We ran the learned potential PET-OMATPES, at its own relaxed structure and not DFT's on La2Ni3Bi4 (space group P4mm) and found that its volume of the structure optimised with an ML potential alone is 23.88 Å3/atom, its ΔE_f (MLIP-only relaxation) is -0.511 eV/atom and its energy above the convex hull after relaxation with a machine-learned potential alone is 65 meV/atom.
When cubic TlPtSe (space group #198) is calculated with the learned potential PET-MAD, at its own relaxed structure and not DFT's, the volume of the structure optimised with an ML potential alone is 24.98 Å3/atom, the ΔE_f (MLIP-only relaxation) is -0.233 eV/atom and the energy above the convex hull after relaxation with a machine-learned potential alone is 199 meV/atom.
We ran a learned potential, which relaxed it where DFT didn't on orthorhombic Ti3NiB4 (space group #47) and found that its volume of the structure optimised with an ML potential alone is 9.71 Å3/atom, its ΔE_f (MLIP-only relaxation) is -0.850 eV/atom and its energy above the convex hull after relaxation with a machine-learned potential alone is 24 meV/atom.
When Ti6PdSb2 (space group P-62m) is calculated with the learned potential PET-MAD, at its own relaxed structure and not DFT's, the volume of the structure optimised with an ML potential alone is 18.03 Å3/atom, the ΔE_f (MLIP-only relaxation) is -0.470 eV/atom and the energy above the convex hull after relaxation with a machine-learned potential alone is 55 meV/atom.